Calculated properties

formula, system, functional, remark, result
"HfO2:(Sc,V) in the polar Pca2₁ phase, on 9.38% and 9.38% of cation sites respectively", "σ = 0, Hf26Sc3V3O64 SQS (one configuration), homogeneous P reversal through P4_2/nmc", DFT (LDA), not checked against measurements; the tetragonal structure is distorted, "energy barrier to polarisation reversal, ΔE_b 53.9 meV per formula unit; total energy change on polarization reversal with the dopant configuration frozen 4.4 meV per formula unit; c-axis spontaneous polarization, half the polarization change on switching 49.4 μC cm⁻²"
wurtzite Al0.67Sc0.33N with 16.7% Y on the cation sublattice, "(0001) film, ε_xx = ε_yy = +3%, single SQS cell (Al24Sc16Y8N48), lowest unconstrained switching pathway found, 48 f.u. switched", DFT-PBEsol, not checked against measurements, "energy barrier to polarisation reversal, ΔE_b 18.0 meV per formula unit"
"AlN (wurtzite), Si content 6.25% of cation sites, compensating cation vacancies 2.08% of cation sites", "(0001) film, ε_xx = ε_yy = -2%, single SQS cell (Al44Si3N48), lowest unconstrained switching pathway found, 48 f.u. switched", DFT-r2SCAN, not checked against measurements, "energy barrier to polarisation reversal, ΔE_b 75.0 meV per formula unit"
wurtzite ZnO with Ca on 8.33% of the cation sites, "(0001) film at -1% biaxial strain, one quasi-random Zn44Ca4O48 cell, uniform polarization reversal through the layered hexagonal structure", r2SCAN+rVV10, not checked against measurements, "energy barrier to polarisation reversal, ΔE_b 272.2 meV per formula unit; total energy change on polarization reversal with the dopant configuration frozen 0.1 meV per formula unit; c-axis spontaneous polarization, half the polarization change on switching 85.5 μC cm⁻²"
"wurtzite ZnO alloyed with Li and Al at 4.17% and 4.17% of the cation sites, respectively", "stress-free, one Zn44Li2Al2O48 SQS, most favourable unconstrained ferroelectric reversal path identified in a cell of 48 f.u.", DFT (LDA), not checked against measurements, "energy barrier to polarisation reversal, ΔE_b 61.2 meV per formula unit"
"vacancy-compensated, anion-doped Pca2₁ ZrO2 with C on 1.56% of anion sites and 1.56% of O sites empty", "zero stress, Zr32CO62 supercell, homogeneous switching via Pbcm with O atoms crossing the cation planes", DFT-r2SCAN, not checked against measurements, "energy barrier to polarisation reversal, ΔE_b 167.2 meV per formula unit; total energy change on polarization reversal with the dopant configuration frozen 0.1 meV per formula unit; c-axis spontaneous polarization, half the polarization change on switching 75.0 μC cm⁻²"
"wurtzite AlN alloyed with Zn and Si at 16.7% and 16.7% of the cation sites, respectively", "(0001) film, ε_xx = ε_yy = -3%, single SQS cell (Al32Zn8Si8N48), lowest unconstrained switching pathway found, 48 f.u. switched", HSE06 on r2SCAN+rVV10 geometries, not checked against measurements, "energy barrier to polarisation reversal, ΔE_b 94.0 meV per formula unit"
wurtzite-structure BeO, "stress-free, lowest unconstrained path found for polarization reversal in 48 formula units", DFT (LDA), not checked against measurements, "energy barrier to polarisation reversal, ΔE_b 66.2 meV per formula unit"
"vacancy-compensated Sc-doped Pca2₁ Hf0.5Zr0.5O2, Sc on 12.5% of cation sites and vacancies on 3.12% of O sites", "(111) film with ε_xx = ε_yy = 0% in the film plane, one Hf14Zr14Sc4O62 SQS supercell, homogeneous reversal via space group Pbcm, O atoms traversing the cation planes", DFT-PBEsol, not checked against measurements, "energy barrier to polarisation reversal, ΔE_b 174.9 meV per formula unit; total energy change on polarization reversal with the dopant configuration frozen 14.4 meV per formula unit; c-axis spontaneous polarization, half the polarization change on switching 72.6 μC cm⁻²"
"vacancy-compensated Zn-doped Pca2₁ Hf0.5Zr0.5O2, Zn on 3.12% of cation sites and vacancies on 1.56% of O sites", "(001)-oriented film at 0% epitaxial strain, biaxial, one Zr16Hf15ZnO63 special quasirandom structure, uniform switching through the t-phase", r2SCAN+rVV10, not checked against measurements, "energy barrier to polarisation reversal, ΔE_b 48.6 meV per formula unit; total energy change on polarization reversal with the dopant configuration frozen 10.1 meV per formula unit; c-axis spontaneous polarization, half the polarization change on switching 49.5 μC cm⁻²"
"vacancy-compensated Ba-doped Pca2₁ Hf0.5Zr0.5O2, Ba on 3.12% of cation sites and vacancies on 1.56% of O sites", "(111) film with ε_xx = ε_yy = -1% in the film plane, one Zr16Hf15BaO63 SQS supercell, homogeneous reversal via space group Pbcm, O atoms traversing the cation planes", HSE06 on r2SCAN+rVV10 geometries, not checked against measurements, "energy barrier to polarisation reversal, ΔE_b 162.9 meV per formula unit"
"HfO2:(Ba,Mo) in the polar Pca2₁ phase, on 3.12% and 3.12% of cation sites respectively", "zero pressure, single Hf30BaMoO64 SQS realization, uniform (no nucleation or domain walls) switching via Pbcm with through-plane O displacement past the cations", HSE06 on r2SCAN+rVV10 geometries, not checked against measurements, "energy barrier to polarisation reversal, ΔE_b 173.8 meV per formula unit"
polar orthorhombic (Pca21) Hf0.5Zr0.5O2 with Sc on 12.5% of the cation sites and Mo on 6.25% of the cation sites, "stress-free, one quasi-random Hf13Zr13Sc4Mo2O64 cell, lowest unconstrained path found for polarization reversal in 32 formula units", DFT (LDA), not checked against measurements, "energy barrier to polarisation reversal, ΔE_b 27.5 meV per formula unit"
"wurtzite GaN alloyed with Zn and Si at 16.7% and 16.7% of the cation sites, respectively", "(0001) film, ε_xx = ε_yy = +2%, single SQS cell (Ga32Zn8Si8N48), lowest unconstrained switching pathway found, 48 f.u. switched", DFT (LDA), not checked against measurements, "energy barrier to polarisation reversal, ΔE_b 98.4 meV per formula unit"
polar orthorhombic (Pca21) ZrO2 with La on 6.25% of the cation sites and H on 3.12% of the anion sites, "fully relaxed at zero stress, one Zr30La2O62H2 special quasirandom structure, uniform switching path that exchanges the polar and spacer layers", DFT-PBEsol, not checked against measurements, "energy barrier to polarisation reversal, ΔE_b 54.8 meV per formula unit; total energy change on polarization reversal with the dopant configuration frozen 31.3 meV per formula unit; c-axis spontaneous polarization, half the polarization change on switching 50.1 μC cm⁻²"
"polar orthorhombic (Pca2_1) Hf0.5Zr0.5O2, La on 3.12% of cation sites, Gd on 3.12% of cation sites, compensating O vacancies on 1.56% of O sites", "stress-free, one Hf15Zr15LaGdO63 SQS, most favourable unconstrained ferroelectric reversal path identified in a cell of 32 f.u.", DFT (LDA), not checked against measurements, "energy barrier to polarisation reversal, ΔE_b 31.9 meV per formula unit"